First-principles data

1. amorphous InGaZnO4, H atom (neighbours Zn at 1.69 Å (which has 3 O), Zn at 1.77 Å (3 O); nearest O at 2.63 and 2.79 Å) at an O vacancy holding one H (charge 0; as H on metal; the missing O was bonded to 1 Ga and 3 Zn; nearest metals Zn at 1.7 Å, Zn at 1.9 Å, Ga at 2.1 Å, Zn at 2.2 Å and In at 3.4 Å): LAK on r2SCAN geometries (remark: a learned potential made the glass; it may ionize in a larger cell; this form is never the stable one in HSE06) net s spin on the atom (in its PAW sphere) 0.059 electrons